Simulation summary

| Formula | Symmetry | Theory | Result |
|---|---|---|---|
| tetragonal Sc5MgAl4 | P4/mmm | r²SCAN | ε_2^inter(3 eV) 12; ε_2^inter(5 eV) 6.2 |
| hexagonal Ca3AuSn3Ge2 | P-62m | r²SCAN | ε_2^inter(0.5 eV) 59; ε_2^inter(0.75 eV) 44; ε_2^inter(1 eV) 35; ε_2^inter(1.25 eV) 28; ε_2^inter(1.5 eV) 23; ε_2^inter(2 eV) 21 |
| YMg2GeN | P4/mmm | r²SCAN | ε_2^inter(3 eV) 15; ε_2^inter(5 eV) 7.3 |
| rhombohedral Mg3TiTa3N8 | R-3m | r²SCAN | ε_2^inter(3 eV) 11; ε_2^inter(5 eV) 4.3 |